Computed values

r2SCAN+rVV10 predicts that tricarbonyl(trimethylenemethane)ruthenium adsorbed on a full inhibitor layer of HCOOH (bound by HCOOH + OH* → CHO2* + H2O; 4.1 per nm²) on amorphous SiO2 with 4.1 OH per 100 Å² of surface (1.45 nm² surface unit cell) (remark: one patch of a glass that a learned potential made; the slab has a lower form) has a d(H_ads–Si_surf), shortest of 3.02 Å, a Δz of the precursor's Ru from the undisturbed layer's top heavy atom, positive above it of 1.3 Å and a sum of the Bader net atomic charges over the adsorbed molecule of 0.02 e.